Calculated properties

According to PET-OMat-S (machine-learned potential), Mg$_{6}$STe$_{4}$Se (No. 5) (remark: doubtful: the cell and its end members may not have kept one structure) has an energy of mixing ΔE$_{mix}$ (reference states: Mg$_{6}$SSe$_{5}$ and Mg$_{6}$STe$_{5}$, both in space group C2/m) of 11.18 meV per atom.